Computed values

At the r2SCAN+rVV10 level, ZnAl4As2Se4 in C222 shows a density of 4.12 g/cm³, an energy above competing phases of 13 meV/atom and a cohesive energy of 3.88 eV/atom.